| formula | symmetry | theory | conduction-band effective mass [mₑ] |
|---|---|---|---|
| Ca₂SeF₂ | I4/mmm | r²SCAN | 1.20 |
| AuLuS₂ | P6₃/mmc | r2SCAN+rVV10 | 0.54 |
| V₄Ag₂CaO₁₂ | P4/nbm | r²SCAN | 6.70 |
| Al₂CaSi₃O₁₀ | Cc | r²SCAN | 0.54 |
| FrCmO₂ | P6₃/mmc | r²SCAN | 0.46 |
| Tl2USnS4 | P2/m | r2SCAN+rVV10 | 7.50 |
| Mn₂CsBr₆ | C2/m | r2SCAN+U+rVV10 | 3.00 |
| WInO₄ | Cmmm | r2SCAN+U | 1.50 |
| AuCr2HS4 | P-6m2 | r²SCAN | 0.86 |
| In₄ScCl₇ | C2/m | r2SCAN+rVV10 | 2.90 |
| TaBiPb₂O₆ | R3̄ | r²SCAN | 0.72 |
| yttrium orthoborate (YBO₃) | P1̄ | r²SCAN | 3.00 |
| WTeO6 | R-3 | r²SCAN | 0.63 |
| Na3TmY2S6 | C2/m | r²SCAN | 0.57 |
| PuMgNa₂S₄ | P2/m | r²SCAN | 14.00 |
| ZnHgBr₄ | I4₁/a | r2SCAN+rVV10 | 0.32 |
| RbMnN₃O₆ | R3 | r2SCAN+U | 11.00 |
| Zr₂HfMg₃N₆ | C2/m | r²SCAN | 0.39 |
| alpha-cuprous tetrachloroaluminate | - | r²SCAN | 0.43 |
| Zn₂SrAs₂ | Pnma | r²SCAN | 0.29 |
| RuC₆O₆B₂F₈ | I4/m | r2SCAN+rVV10 | 9.00 |
| NpNa₂Cs₂Se₄ | C2/m | r2SCAN+rVV10 | 11.00 |
| Pb₂Zn₂Rb₃Cs | Pm | r²SCAN | 0.27 |
| BGSe (BaGa₄Se₇) | Pmn2₁ | r2SCAN+rVV10 | 0.44 |